First-principles data

| Crystal | Space group | Case | Method | Remark | Magnetization M [μ_B/atom] | observed |
|---|---|---|---|---|---|---|
| Mn<sub>8</sub>C<sub>3</sub>N | C2/m | - | DFT-HSE06 | doubtful | 2.08 | - |
| GaMn | Cmcm | +1.2% shear strain between [100] and [010] | PBEsol+SOC | - | 1.41 | - |
| VSrO<sub>2</sub> | R-3m | on the lattice of CaVO2 | DFT-r2SCAN | - | 0.74 | - |
| Ba2LaRuO6 | P-1 | -0.5% biaxial strain in the (100) plane | TPSSh | not the ground state | 0.30 | - |
| Co<sub>6</sub>SiGe<sub>2</sub> | P-62m | - | DFT-r2SCAN | - | 0.78 | - |
| Pt<sub>2</sub>MnTi | I4/mmm | - | DFT-r2SCAN | - | 0.99 | - |
| Fe<sub>2</sub>Pt<sub>5</sub>Ni | I4/mmm | -1.2% biaxial strain in the (001) plane | HISS | - | 1.27 | - |
| ZnAuCe<sub>2</sub>Si<sub>2</sub> | P-6m2 | - | DFT-r2SCAN | doubtful: the cell isn't fully relaxed | 0.48 | - |
| Sn<sub>2</sub>Fe<sub>9</sub>Si | Immm | - | MVS | - | 1.84 | - |
| ferrous oxide | Cmc2<sub>1</sub> | on the lattice of CoO | DFT-HSE06 | - | 0.00 | - |
| CrAu<sub>2</sub>O<sub>2</sub> | P-3m1 | +1% biaxial strain in the (0001) plane | HISS | doubtful: the k-mesh, or the interpolation on it, may be too coarse | 0.60 | - |
| rhombohedral BFO | - | - | DFT-r2SCAN | - | 0.00 | BiFeO3 (perovskite): saturation moment per atom 0.01 μB (in a saturating field, 5 K, weak ferromagnetism of canted antiferromagnet, epitaxial film, SQUID magnetometry) |
| Re<sub>2</sub>Ta<sub>2</sub>S<sub>7</sub>Se | P3m1 | - | r2SCAN+D3(BJ) | - | 0.20 | - |
| CuPd<sub>2</sub>Fe | P4/mmm | +0.75% uniaxial strain along [001] | HISS | doubtful: it relaxed to a cell whose proportions differ from the given one's by over 8% | 0.95 | - |
| PdGdSb | F-43m | - | DFT-PBEsol | - | 2.33 | - |
| Fe2Co | I4/mmm | at 12 GPa | DFT-HSE06 | - | 2.55 | - |
| NiBa<sub>3</sub>O<sub>4</sub> | R-3c | +2.4% uniaxial strain along [11-20], other dimensions held | DFT-HSE06 | - | 0.25 | - |
| NiCeO<sub>3</sub> | R-3c | - | DFT-r2SCAN | - | 0.40 | - |
| MnBaAs | P4/nmm | - | DFT-PBEsol | - | 0.61 | - |
| Co2RuSn | Fm-3m | - | WC | - | 1.01 | - |
| Ca4CdCuO6 | C2/m | - | PBEsol+SOC | - | 0.08 | - |
| FeBaAsO<sub>6</sub> | P312 | - | LDA (VWN) | not the ground state | 0.33 | - |
| Ru<sub>2</sub>VSi | Fm-3m | at 7.5 GPa | HISS | not the ground state | 0.25 | - |
| Pt<sub>8</sub>IrCo | P4/m | - | OFR2 | - | 0.33 | - |